First-principles data

compound, symmetry, case, method, remark, result
hafnium zirconate, Pc, "pair made of aluminum replacing hafnium and tungsten replacing hafnium, an ordered alloy, in its lowest form at each charge", HSE06 hybrid DFT, the supercell may bias an open shell's anisotropy; not checked against measurements, "biaxial strain coefficient of the formation energy ((001) plane, tensile strain positive) in charge state -1, Fermi energy at the valence-band maximum 89 meV/%; first derivative of the defect formation energy with respect to tensile strain, [100] uniaxial stress, q = -1, Fermi level pinned at the top of the valence band 20 meV/%"
hafnium(IV) silicate, I41/amd, "pair made of lanthanum replacing hafnium and nitrogen replacing oxygen, in its lowest form at each charge", DD-r2SCAN, the supercell may bias an open shell's anisotropy; not checked against measurements, "strain derivative of the formation energy in charge state 0 under tensile biaxial strain in the (001) plane -446 meV/%; strain sensitivity of the defect formation energy under [100] uniaxial tensile stress, signed minimum over orientations (q = 0) -248 meV/%; maximum ∂E_form/∂ε over orientations, uniaxial tension along [100] with lateral relaxation, charge state 0 -175 meV/%"
rutile tin(IV) oxide, -, "pair made of gallium replacing tin and niobium replacing tin, in its lowest form at each charge", HSEsol, the supercell may bias an open shell's anisotropy; not checked against measurements, "biaxial strain coefficient of the formation energy ((001) plane, tensile strain positive) in charge state +1, Fermi energy at the valence-band maximum 61 meV/%; first derivative of the defect formation energy with respect to tensile strain, [100] uniaxial stress, q = +1, Fermi level pinned at the top of the valence band 12 meV/%"
sinoite (disilicon dinitride oxide), -, "pair made of carbon replacing nitrogen and a nitrogen antisite on the oxygen site, in its lowest form at each charge", r2SCAN meta-GGA, the supercell may bias an open shell's anisotropy; not checked against measurements, "biaxial strain coefficient of the formation energy ((001) plane, tensile strain positive) in charge state -1, Fermi energy at the valence-band maximum -148 meV/%; first derivative of the defect formation energy with respect to tensile strain, [100] uniaxial stress, q = -1, Fermi level pinned at the top of the valence band -81 meV/%"
quartz (silicon(IV) oxide), P3221, "pair made of hafnium replacing silicon and nitrogen replacing oxygen, in its lowest form at each charge", HSE06 hybrid DFT, the pair may not be bound; the supercell may bias an open shell's anisotropy; not checked against measurements, "strain derivative of the formation energy in charge state 0 under tensile biaxial strain in the (001) plane -101 meV/%; strain sensitivity of the defect formation energy under [100] uniaxial tensile stress, signed minimum over orientations (q = 0) -81 meV/%; maximum ∂E_form/∂ε over orientations, uniaxial tension along [100] with lateral relaxation, charge state 0 8 meV/%"
rock-salt magnesium monoxide, -, "pair made of scandium replacing magnesium and titanium replacing magnesium, in its lowest form at each charge", DD-r2SCAN, the supercell may bias an open shell's anisotropy; not checked against measurements, "minimum dE_f/dε over defect orientations for biaxial tensile strain in the (001) plane, q = +1, EF at the VBM -130 meV/%; max. slope of formation energy vs. (001) biaxial tensile strain across orientational variants of the defect, q = +1, EF = VBM -129 meV/%; minimum ∂E_form/∂ε over orientations, uniaxial tension along [110] with lateral relaxation, charge state +1, Fermi level at Ev -74 meV/%; upper limit over orientations of the formation energy vs. tensile strain slope, uniaxial stress along [110], charge +1, Fermi energy at the valence band edge -47 meV/%"
monoclinic gallium sesquioxide, -, "pair made of hafnium replacing gallium and lithium replacing gallium, in its lowest form at each charge", DD-r2SCAN, the supercell may bias an open shell's anisotropy; not checked against measurements, "biaxial strain coefficient of the formation energy ((001) plane, tensile strain positive) in charge state +1, Fermi energy at the valence-band maximum -188 meV/%; first derivative of the defect formation energy with respect to tensile strain, [100] uniaxial stress, q = +1, Fermi level pinned at the top of the valence band -60 meV/%"
sapphire (aluminum(III) oxide), -, "pair made of chlorine replacing oxygen and silicon replacing aluminum, in its lowest form at each charge", HSE06 hybrid DFT, the supercell may bias an open shell's anisotropy; not checked against measurements, "biaxial strain coefficient of the formation energy ((001) plane, tensile strain positive) in charge state -1, Fermi energy at the valence-band maximum -736 meV/%; minimum ∂E_form/∂ε over orientations, uniaxial tension along [100] with lateral relaxation, charge state -1, Fermi level at Ev -319 meV/%; upper limit over orientations of the formation energy vs. tensile strain slope, uniaxial stress along [100], charge -1, Fermi energy at the valence band edge -203 meV/%"
baddeleyite-type hafnium(IV) oxide, -, "pair made of niobium replacing hafnium and sulfur replacing oxygen, in its lowest form at each charge", DD-r2SCAN, the supercell may bias an open shell's anisotropy; not checked against measurements, "biaxial strain coefficient of the formation energy ((001) plane, tensile strain positive) in charge state -1, Fermi energy at the valence-band maximum -320 meV/%; first derivative of the defect formation energy with respect to tensile strain, [100] uniaxial stress, q = -1, Fermi level pinned at the top of the valence band -68 meV/%"
bixbyite yttrium sesquioxide, -, "pair made of hafnium replacing yttrium and silicon replacing yttrium, in its lowest form at each charge", HSE06 hybrid DFT, the supercell may bias an open shell's anisotropy; not checked against measurements, "minimum dE_f/dε over defect orientations for biaxial tensile strain in the (001) plane, q = -1, EF at the VBM -70 meV/%; max. slope of formation energy vs. (001) biaxial tensile strain across orientational variants of the defect, q = -1, EF = VBM 89 meV/%; minimum ∂E_form/∂ε over orientations, uniaxial tension along [110] with lateral relaxation, charge state -1, Fermi level at Ev -44 meV/%; upper limit over orientations of the formation energy vs. tensile strain slope, uniaxial stress along [110], charge -1, Fermi energy at the valence band edge 100 meV/%"
monoclinic zirconium(IV) oxide, P21/c, "pair made of gallium replacing zirconium and nitrogen replacing oxygen, in its lowest form at each charge", r2SCAN meta-GGA, the supercell may bias an open shell's anisotropy; not checked against measurements, "biaxial strain coefficient of the formation energy ((001) plane, tensile strain positive) in charge state +3, Fermi energy at the valence-band maximum -70 meV/%; first derivative of the defect formation energy with respect to tensile strain, [100] uniaxial stress, q = +3, Fermi level pinned at the top of the valence band 4 meV/%"
rhombohedral perovskite lanthanum aluminium oxide, -, "manganese replacing aluminum, in its lowest form at each charge", DD-r2SCAN, "rough, as the host's stress is far from linear; the supercell may bias an open shell's anisotropy; not checked against measurements", "biaxial strain coefficient of the formation energy ((001) plane, tensile strain positive) in charge state +1, Fermi energy at the valence-band maximum -22 meV/%; first derivative of the defect formation energy with respect to tensile strain, [100] uniaxial stress, q = +1, Fermi level pinned at the top of the valence band -5 meV/%"
zinc-blende ZnSe, F-43m, "pair made of a selenium monovacancy and a selenium monovacancy, in its lowest form at each charge", HSE06 hybrid DFT, not checked against measurements, "minimum dE_f/dε over defect orientations for biaxial tensile strain in the (001) plane, charge state 0 47 meV/%; max. slope of formation energy vs. (001) biaxial tensile strain across orientational variants of the defect, charge 0 99 meV/%; strain sensitivity of the defect formation energy under [110] uniaxial tensile stress, signed minimum over orientations (q = 0) 12 meV/%; maximum ∂E_form/∂ε over orientations, uniaxial tension along [110] with lateral relaxation, charge state 0 75 meV/%"
zirconium(IV) silicate, I41/amd, "pair made of lanthanum replacing zirconium and yttrium replacing zirconium, in its lowest form at each charge", DD-r2SCAN, the supercell may bias an open shell's anisotropy; not checked against measurements, "biaxial strain coefficient of the formation energy ((001) plane, tensile strain positive) in charge state -1, Fermi energy at the valence-band maximum -443 meV/%; minimum ∂E_form/∂ε over orientations, uniaxial tension along [100] with lateral relaxation, charge state -1, Fermi level at Ev -225 meV/%; upper limit over orientations of the formation energy vs. tensile strain slope, uniaxial stress along [100], charge -1, Fermi energy at the valence band edge -197 meV/%"
α-quartz GeO2, P3121, "N on O's site next to interstitial H, in its lowest form at each charge", HSE06 hybrid DFT, the supercell may bias an open shell's anisotropy; not checked against measurements, "biaxial strain coefficient of the formation energy ((001) plane, tensile strain positive) in charge state +1, Fermi energy at the valence-band maximum 10 meV/%; minimum ∂E_form/∂ε over orientations, uniaxial tension along [100] with lateral relaxation, charge state +1, Fermi level at Ev -12 meV/%; upper limit over orientations of the formation energy vs. tensile strain slope, uniaxial stress along [100], charge +1, Fermi energy at the valence band edge 14 meV/%"